CoNiAs2 (space group P-3m1), (11-20) surface, 3.6 Å film
functional: GGA-PBEsol
remark: doubtful: it includes the strain energy of another functional's geometry
specific surface energy: 0.82 J m⁻²

HfZrNbN3 (space group P3m1, No. 156)
functional: GGA-PBEsol
bulk modulus: 292 GPa

ordered Ga0.5Al0.5P (space group P3m1, No. 156), neutral P on the Ga site, 36-site supercell, all Δμ = 0 relative to the elemental phases
functional: PET-OMat-S+D3(BJ) (machine-learned potential)
formation energy: 2.44 eV

ordered Al0.5Ga0.5As (space group I-4m2, No. 119), Se at the As position (next to 2 Al and 2 Ga), 1 in every 16 substituted
functional: GGA-PBEsol
a: 8.083 Å
cell parameter along the c axis: 11.33 Å
average bond length at the dopant site (4 nearest neighbors): 2.562 Å
volume change per atom: 0.543 %

In3AsP2 (space group P4mm, No. 99)
functional: GGA-PBE
volume per atom: 22.9 A^3/atom

Zr3V (space group Fm-3m)
functional: GGA-PBE
calculated band-gap energy: 0.00 eV

Mo3TlTe3(0001) surface (space group P63/m, No. 176), slab thickness = 4.6 Å
functional: GGA-PBEsol
specific surface energy: 0.94 J m⁻²

V2AlC MAX phase (space group P63/mmc), N substituting for C, 1 in 8
functional: PBE+rVV10L
remark: doubtful: it includes the strain energy of another functional's geometry
energy of substitution: -1.30 eV